Calculations on ZrTaC2 (P4/mmm) with r²SCAN yield a wavelength at the reflectance minimum of 590 nm and a minimum reflectance of the dip of 25 %.
With r²SCAN, we obtain for CaAl2 (P63/mmc) a wavelength at the reflectance minimum of 440 nm and a minimum reflectance of the dip of 57 %.